DFT results

We ran DFT (PBE) on CaCdGeSe3 in P-6 and found that its formation energy per atom is -0.65 eV per atom. We ran r2SCAN meta-GGA on NaSnP in P4/nmm and found that its formation energy per atom is -0.08 eV per atom.